First-principles data

ordered ZnSn<sub>0.5</sub>Si<sub>0.5</sub>Sb<sub>1.5</sub>P<sub>0.5</sub> in P1 by HSE06 → highest zone-center phonon frequency of the computed cell 422.3 cm⁻¹, excess enthalpy over a mechanical mixture of I-4 Zn<sub>2</sub>SnSiP<sub>4</sub> and I-4 Zn<sub>2</sub>SnSiSb<sub>4</sub> 26.96 meV/atom
ordered Ba<sub>0.5</sub>Sr<sub>0.5</sub>LaI<sub>5</sub> in C2 by PET-OMat-S (machine-learned potential) → highest zone-center phonon frequency of the computed cell 130.4 cm⁻¹
Hf2Al in Amm2 by PET-OMat-S (machine-learned potential) → highest zone-center phonon frequency of the computed cell 301.1 cm⁻¹
ordered Ba<sub>0.5</sub>Sr<sub>0.5</sub>Ta<sub>2</sub>O<sub>6</sub> in P2/m by HSE06 → highest zone-center phonon frequency of the computed cell 866.0 cm⁻¹
ordered Hg<sub>0.75</sub>Zn<sub>0.25</sub>S<sub>0.75</sub>Se<sub>0.25</sub> in Pm by r2SCAN → highest zone-center phonon frequency of the computed cell 300.4 cm⁻¹
strontium calcium indium arsenide (SrCa<sub>2</sub>In<sub>2</sub>As<sub>4</sub>) in C2/m by HSE06 → highest zone-center phonon frequency of the computed cell 226.1 cm⁻¹, excess enthalpy over a mechanical mixture of C2/m Sr<sub>3</sub>In<sub>2</sub>As<sub>4</sub> and C2/m Ca<sub>3</sub>In<sub>2</sub>As<sub>4</sub> 5.381 meV/atom
cesium silver oxide (Cs<sub>3</sub>AgO) in P6<sub>3</sub>/mmc by r2SCAN+D4 → highest zone-center phonon frequency of the computed cell 315.4 cm⁻¹
rubidium sodium titanium oxide (RbNaTiO<sub>3</sub>) in Cmcm by r2SCAN → highest zone-center phonon frequency of the computed cell 814.4 cm⁻¹